N12 gives Fe$_{2}$Ni$_{5}$Pd in Pbam (+1% biaxial strain in (001), no Poisson relaxation) a density of states within about 0.4 eV of the Fermi level of 0.996 states/eV per atom, a spin polarisation near the Fermi level of -68.12 % and a largest spin moment on one atom of 2.837 μB.

PBEsol gives CuIn$_{4}$Ni$_{2}$ in R$\bar{3}$m (lattice fixed to that of Ni$_{2}$AuIn$_{4}$) a density of states within about 0.2 eV of the Fermi level of 0.512 states/eV per atom, a shear modulus (Hill average) of 22.57 GPa, a Young's modulus (Hill average) of 61.12 GPa, an elastic constant C11 of 93.80 GPa, an elastic constant C12 of 61.42 GPa and an elastic constant C13 of 57.03 GPa.

r2SCAN+rVV10 predicts that ordered SrCd$_{0.5}$Zn$_{0.5}$OS in P3m1 (lattice fixed to that of Ba$_{2}$CdZnO$_{2}$S$_{2}$) has a shear modulus (Hill average) of 23.67 GPa, a Young's modulus (Hill average) of 59.01 GPa, an elastic constant C11 of 77.07 GPa, an elastic constant C12 of 25.40 GPa and an elastic constant C13 of 20.61 GPa.

HSE06 gives Pb7SSe5Te in R3m (+3% uniaxial strain along [0001], other dimensions held) a calculated band gap of 0.76 eV.